DFT results

amorphous Al2O3 with 7.2 OH per nm², ethanol adsorbed, 1.11 nm² cell / transition-state theory on r2SCAN+rVV10 (remark: not checked against measurements; one patch of a glass that a learned potential made; the slab has a lower form) / Arrhenius E_des for intact molecular desorption at 250 °C: 1.05 eV / log10 of the prefactor of molecular desorption in s⁻¹ at 250 °C: 17.2 / log10 of the molecular desorption rate constant in s⁻¹ at 150 °C: 4.7 / log10 of the molecular desorption rate constant in s⁻¹ at 250 °C: 7.1 / log10 of the molecular desorption rate constant in s⁻¹ at 350 °C: 8.7 / log10 of the molecular desorption rate constant in s⁻¹ at 450 °C: 9.9
amorphous SiO₂ with 4.1×10¹⁴ OH/cm², bis(ethylcyclopentadienyl)ruthenium adsorbed on a full inhibitor layer of methanesulfonic acid (bound by MeSO3H + OH* → CH3SO3* + H2O; 3.4 per nm²), less one molecule per cell,, in-plane cell area 1.45 nm² / transition-state theory on r2SCAN+rVV10 (remark: not checked against measurements; one patch of a glass that a learned potential made; the slab has a lower form; with estimated vibrations) / Arrhenius E_des for intact molecular desorption at 250 °C: 0.76 eV / log10 of the prefactor of molecular desorption in s⁻¹ at 250 °C: 18.2 / log10 of the molecular desorption rate constant in s⁻¹ at 150 °C: 9.2 / log10 of the molecular desorption rate constant in s⁻¹ at 250 °C: 11.0 / log10 of the molecular desorption rate constant in s⁻¹ at 350 °C: 12.1
clean W(110), TaCl5 adsorbed on a full inhibitor layer of aniline (bound by aniline → C6H6N* + ½ H2; 2.0 per nm²), in-plane cell area 1.48 nm² / transition-state theory on optB88-vdW//r2SCAN+rVV10 (remark: not checked against measurements; the inhibitors move aside, over an unknown barrier; with estimated vibrations) / Arrhenius E_des for intact molecular desorption at 400 °C: 2.35 eV / log10 of the molecular desorption rate constant in s⁻¹ at 250 °C: -4.9 / log10 of the molecular desorption rate constant in s⁻¹ at 400 °C: 0.2 / log10 of the molecular desorption rate constant in s⁻¹ at 550 °C: 3.4
amorphous Si₃N₄ with 4.3×10¹⁴ cm⁻² NH₂ and 4.3×10¹⁴ cm⁻² NH, SiH2I2 adsorbed, in-plane cell area 1.16 nm² / transition-state theory on rev-vdW-DF2//r2SCAN+rVV10 (remark: not checked against measurements; one patch of a glass that a learned potential made; the adsorbed molecule has a nearly broken bond; the slab has a lower form) / Arrhenius E_des for intact molecular desorption at 250 °C: 0.78 eV / log10 of the molecular desorption rate constant in s⁻¹ at 150 °C: 8.3 / log10 of the molecular desorption rate constant in s⁻¹ at 250 °C: 10.1 / log10 of the molecular desorption rate constant in s⁻¹ at 350 °C: 11.3 / log10 of the molecular desorption rate constant in s⁻¹ at 450 °C: 12.2
clean Ru(0001), Hf(NO3)4 adsorbed on a full inhibitor layer of butanethiol (bound by BuSH → C4H9S* + ½ H2; 5.7 per nm²), less one molecule per cell,, in-plane cell area 1.57 nm² / transition-state theory on rev-vdW-DF2//r2SCAN+rVV10 (remark: not checked against measurements; the adsorbed precursor is ionized, so this holds only at about one per cell; with estimated vibrations) / Arrhenius E_des for intact molecular desorption at 250 °C: 0.87 eV / log10 of the molecular desorption rate constant in s⁻¹ at 150 °C: 7.2 / log10 of the molecular desorption rate constant in s⁻¹ at 250 °C: 9.2 / log10 of the molecular desorption rate constant in s⁻¹ at 350 °C: 10.6
amorphous HfO2 with 6.7 OH per nm², tetrakis(dimethylamido)hafnium adsorbed on a full inhibitor layer of butylphosphonic acid (bound by BuPO3H2 + OH* → PC4H10O3* + H2O; 3.3 per nm²), 1.19 nm² cell / transition-state theory on optB88-vdW//r2SCAN+rVV10 (remark: not checked against measurements; one patch of a glass that a learned potential made; with estimated vibrations) / Arrhenius E_des for intact molecular desorption at 250 °C: 0.94 eV / log10 of the molecular desorption rate constant in s⁻¹ at 150 °C: 7.9 / log10 of the molecular desorption rate constant in s⁻¹ at 250 °C: 10.1 / log10 of the molecular desorption rate constant in s⁻¹ at 350 °C: 11.5
pristine (100) surface of TiN, MoCl5 adsorbed on a full inhibitor layer of butanethiol (bound by BuSH → C4H9S* + ½ H2; 5.6 per nm²), less one molecule per cell,, in-plane cell area 1.78 nm² / transition-state theory on optB88-vdW//r2SCAN+rVV10 (remark: not checked against measurements; the adsorbed precursor is ionized, so this holds only at about one per cell; the reference layer relaxed to a lower form; with estimated vibrations) / Arrhenius E_des for intact molecular desorption at 400 °C: 1.00 eV / log10 of the molecular desorption rate constant in s⁻¹ at 250 °C: 7.2 / log10 of the molecular desorption rate constant in s⁻¹ at 400 °C: 9.3 / log10 of the molecular desorption rate constant in s⁻¹ at 550 °C: 10.7
clean Cu(111), tetrakis(dimethylamido)hafnium adsorbed on a full inhibitor layer of CF3COOH (bound by CF3COOH → C2O2F3* + ½ H2; 6.1 per nm²), in-plane cell area 1.48 nm² / transition-state theory on optB88-vdW//r2SCAN+rVV10 (remark: not checked against measurements; the adsorbed precursor is ionized, so this holds only at about one per cell; with estimated vibrations) / Arrhenius E_des for intact molecular desorption at 250 °C: 1.22 eV / log10 of the molecular desorption rate constant in s⁻¹ at 150 °C: 4.6 / log10 of the molecular desorption rate constant in s⁻¹ at 250 °C: 7.4 / log10 of the molecular desorption rate constant in s⁻¹ at 350 °C: 9.2
clean Mo(110), bis(acetylacetonato)dioxomolybdenum adsorbed on a full inhibitor layer of aniline (bound by aniline → C6H6N* + ½ H2; 2.6 per nm²), in-plane cell area 1.54 nm² / transition-state theory on r2SCAN+rVV10 (remark: not checked against measurements; with estimated vibrations) / Arrhenius E_des for intact molecular desorption at 250 °C: 1.07 eV / log10 of the prefactor of molecular desorption in s⁻¹ at 250 °C: 18.6 / log10 of the molecular desorption rate constant in s⁻¹ at 150 °C: 5.8 / log10 of the molecular desorption rate constant in s⁻¹ at 250 °C: 8.3 / log10 of the molecular desorption rate constant in s⁻¹ at 350 °C: 9.9
amorphous TiO₂ with 4.1×10¹⁴ OH/cm², tricarbonyl(trimethylenemethane)ruthenium adsorbed on a full inhibitor layer of bis(dimethylamino)dimethylsilane (bound by SiMe2(NMe2)2 + H* → SiC4H12N* + C2H7N; 2.0 per nm²), less one molecule per cell,, in-plane cell area 1.46 nm² / transition-state theory on HSE06-D3(BJ)//r2SCAN+rVV10 (remark: not checked against measurements; one patch of a glass that a learned potential made; with estimated vibrations) / Arrhenius E_des for intact molecular desorption at 250 °C: 0.77 eV / log10 of the molecular desorption rate constant in s⁻¹ at 150 °C: 8.3 / log10 of the molecular desorption rate constant in s⁻¹ at 250 °C: 10.1 / log10 of the molecular desorption rate constant in s⁻¹ at 350 °C: 11.3